DFT results

aqueous-phase scission of the silicon–nitrogen bond in Si(NH₂)₃-NHBH₂ (a molecular model for SiBN) by the F⁻ ion, 3 further explicit waters, etchant at 1 mol/L, associative path | ωB97M-V/SMD//B3LYP-D4 (remark: this method missed its lab check) | electronic energy of the reactant complex relative to the separated reactants -44.3 kJ/mol | electronic energy of the first transition state relative to the separated reactants (Si-F forms) -7.1 kJ/mol | electronic energy of the intermediate relative to the separated reactants (adduct) -40.1 kJ/mol | electronic energy of the second transition state relative to the separated reactants (Si-N breaks and H transfer) 44.2 kJ/mol | electronic energy of the product complex relative to the separated reactants -78.4 kJ/mol
Si-C bond-breaking step in the wet etch of Si(OH)₃-CH₃ (low-k organosilicate glass cluster model) by aqueous F⁻ with NH₄⁺, 3 further explicit waters, etchant at 1 mol/L, its parts already together, associative path | ωB97M-V/SMD//B3LYP-D4 (remark: this method missed its lab check) | electronic energy of the reactant complex relative to the separated reactants -55.5 kJ/mol | electronic energy of the first transition state relative to the separated reactants (Si-F forms) -14.0 kJ/mol | electronic energy of the intermediate relative to the separated reactants (adduct) -29.9 kJ/mol | electronic energy of the second transition state relative to the separated reactants (Si-C breaks and H transfer) 105.3 kJ/mol | electronic energy of the product complex relative to the separated reactants -121.2 kJ/mol
Si-O bond breaking by HF(aq) in SiO₂ modeled as a SiF₃-OSiF₃ cluster, 3 further explicit waters, etchant at 1 mol/L, associative path | ωB97M-V/SMD//B3LYP-D4 (remark: this method missed its lab check) | electronic energy of the reactant complex relative to the separated reactants -31.8 kJ/mol | electronic energy of the first transition state relative to the separated reactants (Si-F forms and 2 H transfers) -30.2 kJ/mol | electronic energy of the first intermediate relative to the separated reactants (adduct) -79.4 kJ/mol | electronic energy of the second transition state relative to the separated reactants (Si-O forms) -68.0 kJ/mol | electronic energy of the second intermediate relative to the separated reactants (adduct) -86.0 kJ/mol | electronic energy of the product complex relative to the separated reactants -66.8 kJ/mol
the aqueous cleavage of the Si-Cl bond of SiH3-Cl by F⁻, 3 further explicit waters, etchant at 1 mol/L, associative path | ωB97M-V/SMD//B3LYP-D4 (remark: this method missed its lab check) | electronic energy of the reactant complex relative to the separated reactants -15.3 kJ/mol | electronic energy of the intermediate relative to the separated reactants (adduct) -90.1 kJ/mol | electronic energy of the product complex relative to the separated reactants -104.5 kJ/mol